First-principles data

Compound & Method & Minimum adatom–Ni distance in the ground-state adsorption geometry [Å] & Elevation above the unadsorbed surface's outermost atom at the energetically lowest site [Å] & Bader charge at the preferred adsorption site [e] & Adatom spin moment magnitude (Hirshfeld) at the preferred adsorption site [μB] & E(hcp) − E(fcc) [eV] \\
\hline
a single Ir adatom on Ni(111) under 1.5% of biaxial compression & RPBE & 2.34 & 1.86 & -0.29 & 1.55 & 0.005 \\